{"compound": "seventh transition state in the aqueous cleavage of the Si-N bond of Si(NH2)3-N(CH3)SiH3 (a cluster model of SiCN) by HF with H3O⁺", "system": "3 further explicit waters, etchant at 1 mol/L, its parts already together, associative path; at this point: Si-N breaks", "method": "ωB97M-V/SMD//B3LYP-D4", "Si-N Wiberg bond order (bond to the leaving group)": 0.12, "intrinsic atomic orbital charge on the central Si [e]": 1.82, "intrinsic atomic orbital charge on the leaving N [e]": -0.84}
{"compound": "NbSi2", "space_group": "P6222", "system": "B migration by the interstitial mechanism", "method": "PBEsol on rescaled r2SCAN geometries", "remark": "not checked against measurements", "migration barrier for diffusion in three dimensions (without zero-point energy) [eV]": 2.42, "migration barrier for diffusion in three dimensions (with zero-point energy from r2SCAN) [eV]": 2.40}
{"compound": "O vacancy near the a-HfO2/monolayer-MoS2 interface", "system": "site with bonds to 4 Hf in the amorphous HfO2 layer, 3.0 Å from interface 2, EF at the top of the monolayer MoS2 valence band, with respect to O2 molecules", "method": "r2SCAN+rVV10", "remark": "one site in one model; a nearby site is lower; a lower state of another sort isn't counted; a lower structure may be missing; not checked against measurements", "formation energy (charge +2) [eV]": 2.01}
{"compound": "excess Be atom in non-crystalline Ru70Ta30", "system": "relaxed from the largest voids, site-averaged", "method": "PBEsol on r2SCAN geometries", "remark": "not checked against measurements; a learned potential made the glass", "solution energy (against bulk Be) [eV]": -0.52}
{"compound": "monoclinic ZrO2", "system": "chromium substituting for zirconium, charge +1, spin 1/2, about C1 symmetry, nucleus: O with 1 Cr at 2.04 Å and 3 Zr at 2.19 to 2.34 Å, 2.04 Å from the atom with the most spin", "method": "r2SCAN on HSE06 geometries", "quadrupole coupling eQVzz/h of ¹⁷O [MHz]": -2.83, "net spin on the atom (in its Voronoi cell) [electrons]": 0.003}
{"compound": "chd adsorbed on Mo(110) precovered with 2.3 (Cp) per nm²", "system": "1.75 nm² cell, chd: 1,3-cyclohexadiene", "method": "r2SCAN+rVV10//rev-vdW-DF2", "remark": "the same calculation in rev-vdW-DF2 missed its lab check on clean surfaces", "adsorption energy (negative if bound) [eV]": -2.49}
{"compound": "hydroxylated monoclinic HfO2(-111), with 2.3 terminal OH and 2.3 bridging OH per nm²", "system": "reaction O-H* + SiH(NMe2)3 → O-SiH(NMe2)2* + HNMe2 (first ligand exchange), 1.31 nm² cell", "method": "HSE06-D3(BJ)//r2SCAN+rVV10", "calculated gap of the thin slab with its surface states (before the step) [eV]": 5.93, "highest occupied level of the slab (before the step, relative to vacuum) [eV]": -7.75, "lowest unoccupied level of the slab (before the step, relative to vacuum) [eV]": -1.82}
{"compound": "4H-SiC", "system": "sulfur–titanium complex (S_C–Ti_Si), 4H polytype, charge +1, spin 1/2, on the quasi-cubic site of C and the quasi-cubic site of Si, about Cs symmetry, nucleus: Si with 4 C at 1.83 to 1.91 Å, 3.23 Å from the atom with the most spin, mean of 2 alike", "method": "DD-PBE0 on HSE06 geometries", "remark": "not fully relaxed", "net spin on the atom (in its Voronoi cell) [electrons]": 0.006}
{"compound": "non-crystalline Ga2O3", "system": "Ga atom (bonded to 4 O; 3.59 Å from the defect) at an O vacancy holding one H (charge +1; as H on metal; the missing O was bonded to 3 Ga; nearest metals Ga at 1.8 Å, Ga at 2.2 Å, Ga at 2.3 Å, Ga at 3.1 Å and Ga at 3.6 Å)", "method": "HSE06 on r2SCAN geometries", "remark": "such values missed their lab check; a learned potential made the glass", "quadrupole coupling C_Q of ⁷¹Ga [MHz]": 20.0}
{"compound": "T-phase (P4mm) PbZr0.5Ti0.5O3 (001) layer between two grounded Ni (001) contacts", "system": "16 cation planes thick, ending in (Zr,Ti)O2 below and PbO above, ordered alloy, fcc Ni strained to fit the film, single domain, polarized away from the top interface", "method": "r2SCAN+rVV10", "remark": "not checked against measurements; an interface reacted", "out-of-plane strain in the film's middle (relative to the bulk at the same in-plane lattice) [%]": -0.9}
{"compound": "hydroxylated α-cristobalite SiO2(101) with 4.9 single silanols per nm²", "system": "reaction O-Fe(acac)2* + H2O → O-Fe(OH)(acac)* + Hacac (co-reactant's ligand exchange; following O-H* + Fe(acac)3 → O-Fe(acac)2* + Hacac; the grafted Fe is bonded to one O of the surface), 1.63 nm² supercell", "method": "RPBE//r2SCAN+rVV10", "remark": "not checked against measurements", "adsorption energy before reaction (negative if bound) [eV]": -0.35, "reaction energy (from the separated reactants to the separated products) [eV]": -0.02, "reaction energy (from the separated reactants to the adsorbed products, before desorption) [eV]": 0.20, "desorption energy of the gaseous product [eV]": -0.21}
{"compound": "surface reaction N2O(ads) → NO(ads) + N(ads) on Cp-covered Rh(111) (1.9 Cp nm⁻²)", "system": "supercell area of 1.57 nm²", "method": "harmonic transition-state theory on rev-vdW-DF2", "remark": "this method missed its lab check on clean surfaces' barriers", "log10 of the forward rate constant in s⁻¹ (200 °C)": 9.5, "log10 of the forward rate constant in s⁻¹ (300 °C)": 10.2, "log10 of the forward rate constant in s⁻¹ (400 °C)": 10.6, "log10 of the backward rate constant in s⁻¹ (300 °C, per site at unit coverages)": -5.4, "log10 of the reaction probability per collision from the gas (300 °C, if the layer doesn't block it)": -0.1}
{"compound": "hydroxylated hexagonal La2O3(0001), with 10.0 OH per nm²", "system": "C atom (in C2H5Al; bonded to 3 H and C) of the adsorbed product of the step O-H* + O-AlEt2* → (O)2AlEt* + C2H6 (earlier: AlEt3 monomer binds at O-H and loses Et as C2H6), coverage 0.83 per nm²", "method": "PBEsol ΔSCF on r2SCAN+rVV10 geometries", "remark": "its lab check passed, but had no case like this; one of several forms of this termination; the surface is metastable, as it has a lower form; the product may have lower forms; a little less sure, as it converged slowly", "core-level C 1s binding energy (from the vacuum level of the adsorbate-free surface, calibrated to one measured line) [eV]": 288.60}
{"compound": "amorphous oxide of In and Zn in the atomic ratio 5:1", "system": "O atom (bonded to 3 In and 1 Zn; 3.85 Å from the defect) at interstitial H (charge -1; as a hydroxyl; nearest metals In at 2.6 Å, In at 2.7 Å, In at 2.7 Å, In at 3.0 Å and In at 3.1 Å)", "method": "r2SCAN", "remark": "such values missed their lab check; a learned potential made the glass; it may ionize in a larger cell; metals trap two of the electrons, and in HSE06 such forms are almost never as stable as charge +1; includes a lasting rearrangement of the glass", "quadrupole coupling C_Q of ¹⁷O [MHz]": -3.12, "field-gradient asymmetry η": 0.74}
{"compound": "InP", "space_group": "P63mc", "system": "wurtzite structure, in tension along [0001], other stresses relaxed", "method": "r2SCAN", "transverse strain (along [2-1-10], at 15% tensile strain) [%]": -1.8, "transverse strain (along [2-1-10], at 16% tensile strain) [%]": -1.8, "transverse strain (along [2-1-10], at 17.5% tensile strain) [%]": -1.8, "transverse strain (along [2-1-10], at 20% tensile strain) [%]": -1.6}
{"compound": "amorphous phase of In-Ga-Zn-O with 1:4:1 cation stoichiometry", "system": "O atom (bonded to 1 In and 2 Ga at 1.82 to 2.10 Å), sample 7, generated by quenching, no defect introduced", "method": "r2SCAN", "remark": "such values missed their lab check; a learned potential made the glass", "quadrupole coupling C_Q of ¹⁷O [MHz]": 4.75, "field-gradient asymmetry η": 0.65}
{"compound": "otherwise bare InN(10-10)", "system": "reaction In(CH3)2* → InCH3* + CH3* (decomposition of an adsorbed fragment; the group's CH3 moves to a surface In atom that is three or more bonds from its site, and its In atom bonds to a surface N atom that is two bonds from its site) at two bonded surface atoms (In-H and N-In(CH3)2), 1.61 nm² supercell", "method": "r2SCAN+rVV10", "remark": "this method missed its lab check on barriers; the surface rearranged as it relaxed", "activation barrier (from the start of the path) [eV]": 0.18, "reverse barrier [eV]": 0.34}
{"compound": "bare AlN(10-10)", "system": "ordered monolayer of the thiol C11H25NS (R-SH → RS* + H*, R = 11-aminoundecyl, H* on a surface anion), 2.59 molecules per nm², 2 per cell", "method": "rev-vdW-DF2", "remark": "this kind of calculation missed its lab check", "monolayer thickness (from the uncoated surface's top atom to the molecules', not counting H) [Å]": 8.9}
{"compound": "Ti5Si3", "space_group": "P63/mcm", "system": "B trapped at a vacancy of Si, B next to 9 Ti, including the vacancy's formation, B taken from α-rhombohedral B, removed Si referred to the pure element", "method": "PBEsol on rescaled r2SCAN geometries", "remark": "not checked against measurements", "solution energy (without zero-point energy) [eV]": 1.35}
{"compound": "InP (F-43m) with As on 1.56% of the P sites (3.1×10²⁰ cm⁻³)", "system": "periodic array of neutral dopants, at the undoped r2SCAN+rVV10 lattice, no spin-orbit coupling", "method": "TASK on r2SCAN geometries", "remark": "not checked against measurements", "band velocity relative to the undoped band's (corrected for the array's band folding, conduction band, at the level that one electron per dopant would reach)": 1, "spectral weight kept by the unfolded band (conduction band, at the level that one electron per dopant would reach) [%]": 100, "share of the band on As (conduction band, at the level that one electron per dopant would reach) [%]": 0.6, "share of the band on the replaced atom before doping (conduction band, at the level that one electron per dopant would reach) [%]": 0.7}
{"compound": "polar-face SiO2/4H-SiC structure with one Si atom near the interface replaced by B", "system": "SiO2 on carbon-face (000-1) 4H-SiC, site in the SiC 1.5 Å away from interface 2, with 4 nearest-neighbour C", "method": "HSE06", "remark": "one site in one model; this method missed its lab check", "transition level above valence band of 4H-SiC (+1/0) [eV]": 0.71, "transition level below conduction band of 4H-SiC (+1/0) [eV]": 2.42, "transition level above valence band of amorphous SiO2 (+1/0) [eV]": 3.08, "transition level below conduction band of amorphous SiO2 (+1/0) [eV]": 4.39, "transition level above valence band of 4H-SiC (0/-1) [eV]": 0.97, "transition level below conduction band of 4H-SiC (0/-1) [eV]": 2.17}
{"compound": "α-AlF3, (11-20) surface", "system": "reaction Al* + F* + HCOOH(g) → Al(HCOO)* + HF(g) at a top Al atom (originally bonded to 5 F), 1.39 nm² supercell", "method": "RPBE//r2SCAN+rVV10", "remark": "not checked against measurements", "reaction energy of the ligand's uptake [eV]": -0.34}
{"compound": "cristobalite-like GeSe2", "space_group": "I-42d", "system": "Bi on Se's site", "method": "r2SCAN+rVV10", "Bader charge of the Bi atom (defect charge +1) [e]": 0.79, "Bader charge of the Bi atom (defect charge 0) [e]": 0.47, "Bader charge of the Bi atom (defect charge -1) [e]": 0.38}
{"compound": "clean rutile SnO2(110)", "system": "ordered monolayer of the phosphonic acid C11H23O3P (R-PO(OH)2 → RPO3H* + H*, R = undec-10-enyl, H* on a surface anion), packing density 4.66 molecules/nm², 2 per supercell", "method": "optB88-vdW on rev-vdW-DF2 geometries", "remark": "not checked against measurements; sensitive to the slab's thickness; not every molecule is bonded to the surface; protons moved, so the layer isn't quite the equation's product", "reaction energy per molecule (from the uncoated surface and the gas, negative if favourable) [eV]": -3.82}